Ba4Zn2Al3 (space group C2/m) by r2SCAN → computed VBM–CBM gap 0.00 eV
Sn2In3Ni5 (space group Cmcm, #63) by r2SCAN → computed VBM–CBM gap 0.00 eV
IrSiS (space group P21) by r2SCAN → computed VBM–CBM gap 1.08 eV
Pu2O2BrCl (space group P4mm) by HSE06 → computed VBM–CBM gap 2.62 eV